Calculated properties

Mg5Pd6As (Cmmm) was studied in DFT-r2SCAN, where its avg. Bader vol. (Mg) equals 5.5 Å³, its avg. Bader vol. (Pd) equals 23.8 Å³ and its avg. Bader vol. (As) equals 17.6 Å³.